Simulation summary

At the bond-order (force field) level, wurtzite ZnTe (P63mc) (-2.4% biaxial strain in the (10-10) plane, other dimensions held) shows a strain-induced change in total energy of 14.51 meV/atom and a ⟨σ∥⟩ (tension positive) of -3.745 GPa.

At the MACE-MPA-0 (machine-learned potential) level, rhombohedral CuPt3Ge6 (R-3m, #166) (+3% strain applied along the [0001] axis) shows a strain-induced change in total energy of 6.202 meV/atom and a uniaxial tensile stress (negative in compression) of 3.621 GPa.

At the PBEsol level, hexagonal AlAgO2 (P63/mmc, #194) (shear strain of +2.4% between the [11-20] and [1-100] directions) shows a strain-induced change in total energy of 2.127 meV/atom and a shear component of the stress tensor of 2.565 GPa.

According to SevenNet-0 (machine-learned potential), AlMn2B2 MAB phase (-2.4% (100) biaxial strain) has a strain-induced change in total energy of 7.154 meV/atom and a ⟨σ∥⟩ (tension positive) of -5.631 GPa.

According to r2SCAN, Rb3SbF6 (R3) (+2% biaxial strain in the (0001) plane) has a strain-induced change in total energy of 2.451 meV/atom and a ⟨σ∥⟩ (tension positive) of 1.190 GPa.

According to r2SCAN, trigonal GaBP2 (P3m1, #156) (+1.6% (11-20) biaxial strain, out-of-plane dimension fixed) has a strain-induced change in total energy of 7.614 meV/atom and a ⟨σ∥⟩ (tension positive) of 4.681 GPa.

According to PBEsol, tetragonal In3Co (P42/mnm, #136) (uniaxially strained by +2.25% along [110], zero transverse strain) has a strain-induced change in total energy of 4.767 meV/atom and a uniaxial tensile stress (negative in compression) of 3.334 GPa.

At the PBEsol level, hexagonal CdYbLi (P-6m2, #187) (-4.5% strain applied along the [11-20] axis) (remark: doubtful) shows a strain-induced change in total energy of 6.143 meV/atom.

At the r2SCAN level, Hg6S4SeTe (P3m1) (-3% uniaxial strain along [11-20], other dimensions held) shows a strain-induced change in total energy of 5.712 meV/atom and a uniaxial tensile stress (negative in compression) of -2.182 GPa.

At the HSE06+D3(BJ) level, monoclinic Lu2Br5 (P21/m, #11) (+1.5% strain applied along the [010] axis) shows a strain-induced change in total energy of 1.217 meV/atom and a uniaxial tensile stress (negative in compression) of 0.924 GPa.

According to PBEsol, trigonal Nb6Mg3O11 (P-3m1, #164) (+1.5% (10-10) biaxial strain, out-of-plane dimension fixed) has a strain-induced change in total energy of 6.723 meV/atom and a ⟨σ∥⟩ (tension positive) of 6.408 GPa.

According to PBEsol, NbCu7 (Fm-3m) (-0.8% biaxial strain in the (001) plane) (remark: doubtful) has a strain-induced change in total energy of 0.815 meV/atom and a spin polarization P close to the Fermi level of 23.81 %.